DFT results

crystal; space group; case; theory; result
Si3C2Ge; Cm; -; GGA-PBE; calculated energy gap 0.00 eV
ScBa2TaO6; Amm2; in the ScPb2TaO6 lattice; GGA-PBE; electron effective mass 0.70 m0
Bi2Te; P4/nmm; under 2 GPa; PBEsol+D3(BJ); density of states within about 0.2 eV of the Fermi energy 0.570 states/eV per atom
PtAu2NiSi4; Pm; -; r2SCAN+rVV10; density of states within about 0.2 eV of the Fermi energy 0.255 states/eV per atom
TaSF2; P4/mmm; -; GGA-PBEsol; "lattice constant a 4.050 Å; c 4.666 Å; density 5.445 g/cm3; avg. NN distance rNN 2.102 Å; min. S–1NN distance 2.333 Å; first-shell S bond distance (max.) 2.333 Å"
Ti5SnN6; C2/m; -; GGA-PBE; heat of formation -1.17 eV per atom
CaMgFeH6; F-43m; -; r²SCAN; "Hill-averaged Poisson ratio 0.220; longitudinal sound velocity vl (polycrystalline) 7.042 km s⁻¹; vt (polycrystal) 4.222 km s⁻¹; θD from elastic constants 686.8 K"
θ-TaN; P-6m2; +1.2% uniaxial strain along [0001]; PET-OMat-S (machine-learned potential); frequency of the lowest Γ-point optical mode (negative values denote imaginary frequencies) 493.0 1/cm
RuRhCo2Al4; Pmm2; +1.5% strain applied along the [001] axis; GGA-PBEsol; "lattice constant a 2.915 Å; b 4.085 Å; c 16.61 Å; density 7.218 g/cm3; avg. NN distance rNN 2.484 Å; min. Co–1NN distance 2.438 Å"
beta-H2NiO2; -; -; rev-vdW-DF2; frequency of the lowest Γ-point optical mode (negative values denote imaginary frequencies) 314.2 1/cm
ordered Sc0.625Al0.375N; P-6m2; -; MACE-MPA-0 (machine-learned potential); "Hill shear modulus 74.48 GPa; E_Hill 194.9 GPa; Hill-averaged Poisson ratio 0.309; longitudinal sound velocity vl (polycrystalline) 8.701 km s⁻¹; vt (polycrystal) 4.578 km s⁻¹; θD from elastic constants 662.0 K"
GaAlPSb; R3m; -; HSE; calculated energy gap 0.99 eV